DFT results

pristine Ru(0001), band of the antisymmetric deformation of CH3 bonded to N (the lower in wavenumber of 2 such; 2 modes per cell) at the reacting site after the step SiMe3* → SiMe2* + Me* (earlier: SiMe3(NMe2) dissociates at its bond to NMe2), A_cell = 1.0 nm² by PBEsol (remark: such values missed their lab check in r2SCAN+rVV10; the product may have lower forms) => intensity-weighted band center in the harmonic approximation 1302 cm⁻¹
hydroxylated α-cristobalite SiO2(101) (single silanols, 4.9 OH/nm²), band of the bend of CH bonded to two C and Zr (mixed with the C-C stretch of CH bonded to two C and Zr; the 4th highest in wavenumber of 6 such; 2 modes per cell) at the reacting site after the step O-SiMe3* + ZrCp(NMe2)3 → O-Zr(C5H5)(NMe2)2* + SiMe3(NMe2) (earlier: SiMe3(NMe2) binds at O-H and loses NMe2 as HNMe2), A_cell = 1.6 nm² by r²SCAN+rVV10 (remark: such values missed their lab check in r2SCAN+rVV10; the product may have lower forms) => intensity-weighted band center in the harmonic approximation 1047 cm⁻¹, harmonic frequency with H replaced by D 796 cm⁻¹
bare (110) surface of rutile TiO2, band of the symmetric Mo-O stretch of O bonded to Mo and two Ti (mixed with the Mo-O stretch of O bonded to Mo and Ti; one mode per cell) at the reacting site after the step MoO2Cl2 → MoO2Cl* + Cl*, A_cell = 1.1 nm² by PBEsol (remark: such values missed their lab check in r2SCAN+rVV10; the product may have lower forms; less sure, as it couples to atoms that were held) => harmonic normal-mode frequency 650 cm⁻¹
(001)-oriented silicon (2×1 surface, bare apart from the active site), band of the Si-Cl stretch of Cl bonded to Si (one mode per cell) at the reacting site before the step Cl* + H* → HCl(g) (at the two atoms of one dimer (Si-Cl and Si-H)), A_cell = 2.4 nm² by rev-vdW-DF2 => harmonic normal-mode frequency 496 cm⁻¹
bare Mo(110), band of the symmetric Mo-C stretch of CH3 bonded to three Mo (one mode per cell) at the reacting site after the step AlMe3 → AlMe2* + Me*, 1.1 nm² cell by rev-vdW-DF2 (remark: such values missed their lab check in r2SCAN+rVV10; the product may have lower forms) => harmonic normal-mode frequency 396 cm⁻¹
β-Si3N4(0001) with 6.0 NH2/nm² and 6.0 NH/nm², band of the antisymmetric C-H stretch of CH2 bonded to two C (one mode per cell) at the reacting site after the step N-H* + Ru(EtCp)(dmpd) → N-Ru(EtCp)* + Hdmpd (dmpd = 2,4-dimethylpentadienyl), A_cell = 1.5 nm² by rev-vdW-DF2 (remark: such values missed their lab check in r2SCAN+rVV10; the product may have lower forms) => harmonic normal-mode frequency 2941 cm⁻¹
bare monoclinic HfO2(-111), band of the antisymmetric Mo-F stretch of F bonded to Hf and Mo (one mode per cell) at the reacting site after the step MoF6 → MoF5* + F*, 1.3 nm² cell by r²SCAN+rVV10 (remark: such values missed their lab check in r2SCAN+rVV10; other bonds also changed, which the equation doesn't show; the product may have lower forms; less sure, as it couples to atoms that were held) => harmonic normal-mode frequency 407 cm⁻¹
hydroxylated α-Al2O3(0001), with 15.3 bridging OH per nm², band of the bend of OH bonded to two Al (the 3rd highest in wavenumber of 3 such; one mode per cell) at the reacting site after the step O-H* + O-Hf(OH)3* → (O)2Hf(OH)2* + H2O (earlier: HfCl4 binds at O-H and loses Cl as HCl, then H2O replaces the grafted group's Cl with OH, releasing HCl (three times)), 1.4 nm² cell by rev-vdW-DF2 (remark: such values missed their lab check in r2SCAN+rVV10; the product may have lower forms; less sure, as it couples to atoms that were held) => harmonic normal-mode frequency 881 cm⁻¹
clean 2×1-reconstructed Ge(001) surface, gain peak (mostly the Ge-H stretch of GeH bonded to three Ge) in the infrared difference spectrum (after less before, reacting groups only, field normal to the surface, 20 cm-1 line width) of the step PH3(g) → PH2* + H* (at the two atoms of one dimer (bare Ge and bare Ge)), A_cell = 2.6 nm² by r²SCAN+rVV10 (remark: the product may have lower forms) => harmonic normal-mode frequency 2054 cm⁻¹
cubic scandium sesquioxide (Ia-3, cubic), interstitial H atom next to a Sc vacancy, charge -2, C1 symmetry, local vibrational mode: the highest of 3, mainly a stretch of O-H by HSE06 at r²SCAN's lattice (remark: rough, as the stretch pulls hard on its neighbours) => mode frequency (harmonic) 3485 cm⁻¹
amorphous InGaZnO4 surface model (OH coverage = 6.9 nm⁻²), band of the Ga-O stretch of OH bonded to Ga (the lower in wavenumber of 2 such; one mode per cell) at the reacting site before the step O-H* + O-AlMe2* → (O)2AlMe* + CH4 (earlier: AlMe3 monomer binds at O-H and loses Me as CH4), A_cell = 1.2 nm² by PBEsol (remark: such values missed their lab check in r2SCAN+rVV10; one small patch, and a learned potential made the glass) => harmonic normal-mode frequency 592 cm⁻¹
gallium mononitride, substitutional Si impurity at the Ga site next to a substitutional Mg impurity at the Ga site, charge 0, C1 symmetry, local vibrational mode: the 9th highest of 9, in a phonon gap by r2SCAN (remark: its lab check passed, but had no case like this) => mode frequency (harmonic) 396 cm⁻¹, harmonic LVM frequency ω with ³⁰Si instead of ²⁸Si as the defect Si atom 390 cm⁻¹, harmonic wavenumber after ¹⁴N → ¹⁵N isotope substitution at an N site 1.79 Å from the defect Si atom 394 cm⁻¹
4H-SiC(0001):OH (1 OH per top Si), band of the bend of OH bonded to Hf and Si (the higher in wavenumber of 2 such; one mode per cell) at the reacting site after the step O-H* + Hf(NMe2)4 → O-Hf(NMe2)3* + HNMe2, A_cell = 1.0 nm² by rev-vdW-DF2 (remark: an idealized termination; the product may have lower forms) => harmonic normal-mode frequency 1147 cm⁻¹
pristine W(110), band of the rock of CH3 bonded to C (mixed with the C-C stretch of CH3 bonded to C; the lower in wavenumber of 2 such; one mode per cell) at the reacting site after the step EtSH → SEt* + H* (EtSH dissociates at a bond to H), A_cell = 1.1 nm² by r²SCAN+rVV10 (remark: such values missed their lab check in r2SCAN+rVV10; the product may have lower forms) => harmonic normal-mode frequency 965 cm⁻¹, harmonic frequency with H replaced by D 744 cm⁻¹
hexagonal lanthanum sesquioxide, substitutional Si impurity at the La site, charge +1, nearly C3v symmetry, local vibrational mode: the 3rd highest of 3, mainly a stretch of O-Si by PBEsol at r²SCAN's lattice (remark: its lab check passed, but had no case like this) => mode frequency (harmonic) 751 cm⁻¹
ZnTe (F-43m), Al on Zn's site next to N on Te's site, charge 0, C3v symmetry, local vibrational mode: the 3rd highest of 4 found about its light atoms by HSE06 at r²SCAN's lattice (remark: further local modes may be missing) => vibrational wavenumber in the harmonic approximation using a cell with 64 sites and a single k point 306 cm⁻¹
2H-tungsten(IV) selenide, Se vacancy next to a substitutional N impurity at the Se site, 2H polytype, at the measured lattice, charge -1, C1 symmetry, local vibrational mode: the 2nd highest of 4 by r2SCAN (remark: the ground state's spin is unsure) => mode frequency (harmonic) 588 cm⁻¹, harmonic wavenumber after ¹⁴N → ¹⁵N isotopic substitution at the defect N atom 569 cm⁻¹